Computed values

| Formula | System | Functional | Time of the highest potential energy [fs] | Distance of the struck atom from its site (at the highest potential energy) [Å] | Closest Sb-Sb approach in the cell [Å] | Closest Sb-Te approach in the cell [Å] | Closest Te-Te approach in the cell [Å] |
|---|---|---|---|---|---|---|---|
| Sb2Te3 | recoiling Te atom, tetradymite structure, bonded to 3 Sb, 140-atom cell at 0 K, at r2SCAN+rVV10's lattice, kicked about 3° off [10-10], 64° from pointing at a bonded neighbour, on a line that passes 1.8 Å from the Sb atom 4.9 Å ahead, one trajectory after a recoil of 8.29 eV | r²SCAN molecular dynamics | 210.4 | 3.55 | 3.78 | 2.55 | 2.60 |